First-principles data

Crystal; Space group; System; measured; Theory; Remark; Result
Hf₂Bi₄Cu₄O₈Se₃S; Amm2, No. 38; -; -; SevenNet-l3i5 (machine-learned potential); -; energy of formation -1.41 eV/atom
BiTeSe₄; P2/m, No. 10; -; -; HSE06+D3(BJ); doubtful: it includes the strain energy of another functional's geometry; energy of formation -0.03 eV/atom
HgSnAs2; I-42d; -; -; DFT-r2SCAN; -; "lattice constant a 6.147 Å; lattice constant c 12.08 Å"
copper phosphide (Cu₂P); Fm3̄m, No. 225; (111) slab, 6.2 Å film; -; TM; -; work function 5.07 eV
TaNiAl₂ intermetallic; -; (110)-cut slab, about 8 Å thick (on the ordered crystal's own axes), with Ge for the outermost Al; -; optB88-vdW; doubtful; density of states within about 0.2 eV of the Fermi level 0.366 states/eV per atom
Sn₂Ge₈S₂Te₇Se; Pm, No. 6; -; -; DFT-HSE06; -; computed band gap 0.53 eV
magnesium cadmium telluride (MgCd₄Te₅); R3m, No. 160; (112̄0) slab, 9.2 Å film; -; PBEsol+D3; doubtful: it includes the strain energy of another functional's geometry; surface energy 0.44 J/m2
ZrSn3S8; P2/m; -; -; r2SCAN+D3(BJ); -; computed band gap 0.78 eV
HfZr2N; Immm; -; -; PET-OMAD-S (machine-learned potential); -; energy of formation -1.01 eV/atom
cobalt germanide (CoGe₂); Fm3̄m, No. 225; -; CoGe2 (face-centered orthorhombic): density 7.5 g/cm³; DFT-r2SCAN; -; "lattice constant a 5.597 Å; density 7.736 g/cm³; mean distance to the nearest neighbour 2.424 Å; mean distance from Ge to its 4 nearest neighbours 2.424 Å"
CoEu₂S₂Te₂O₁₄; P1̄, No. 2; -; -; DFT-HSE06; doubtful; computed widest gap near the Fermi level 2.606 eV
Cu2NiIn; Cmcm; -; -; SevenNet-l3i5 (machine-learned potential); -; energy of formation -0.05 eV/atom
AlHgCdAgTe₄; I4̄, No. 82; -; -; DFT-HSE06; -; "shear modulus (Hill average) 16.34 GPa; Young's modulus (Hill average) 43.43 GPa; energy of mixing from AgHg2AlTe4 and AgCd2AlTe4 in the I-42m structure 0.843 meV/atom; Poisson's ratio (Hill average) 0.329; longitudinal speed of sound in a polycrystal 3.263 km/s; transverse speed of sound in a polycrystal 1.647 km/s"
cobalt silicide (Co₃Si₄); C2/m, No. 12; -; -; RPA@r2SCAN; -; energy of formation -0.17 eV/atom
palladium selenide (Pd₃Se); I4̄, No. 82; -; -; PET-OMAD-S (machine-learned potential); -; volume 15.4 Å³/atom
MgInSnBi intermetallic; P4mm, No. 99; (110) slab, 9.7 Å film; -; DFT-HSE06; doubtful: it includes the strain energy of another functional's geometry; surface energy 0.35 J/m2